Calculated properties

DFT-LDA run on (11-20) ordered Sn0.25Si0.25Ge0.5 surface (No. 156), d_slab = 8.2 Å, hydrogen termination finished: ionization energy = 4.83 eV
r²SCAN run on (11-20) ordered Sc0.5In0.25Al0.25N surface (No. 166), 7.9 Å slab finished: ionization energy = 4.02 eV
GGA-PBE run on cubic Ag2O (Pn-3m), (111) surface, 8.3 Å film finished: ionization energy = 5.15 eV
PBEsol+D3 run on LiAlO2 (P41212), (001) surface, 7.8 Å film finished: ionization energy = 6.38 eV
r2SCAN+rVV10 run on ordered SnS1.5Se0.5 (No. 26), two-dimensional (2D) nanosheet, 2 ML (remark: doubtful) finished: ionization energy = 6.44 eV
DFT-LDA run on In3TeSeS (No. 8), two-dimensional (2D) nanosheet, 3 ML (remark: doubtful) finished: ionization energy = 5.43 eV
HSE06@PBE run on H3OF (No. 62), two-dimensional (2D) nanosheet, layer count 1 finished: ionization energy = 10.62 eV
SCAN run on SbVC2 (No. 160), two-dimensional (2D) nanosheet, 3 ML (remark: doubtful) finished: ionization energy = 5.78 eV